DFT results

crystal, system, functional, remark, ¹⁷O NMR quadrupolar coupling parameter C_Q [MHz], asymmetry ηQ of the quadrupole coupling tensor
amorphous phase of InGaZnO₄ (3 K/ps quench), "O atom (bonded to 1 In, 1 Ga and 1 Zn; 2.86 Å from the defect) at an O vacancy holding one H (charge -1; as H on metal; the missing O was bonded to 3 In; nearest metals In at 1.9 Å, In at 1.9 Å, In at 2.0 Å, Zn at 2.9 Å and Ga at 3.5 Å)", r²SCAN, "such values missed their lab check; a learned potential made the glass; metals trap two of the electrons, and in HSE06 such forms are almost never as stable as charge +1; includes a lasting rearrangement of the glass", 4.99, 0.59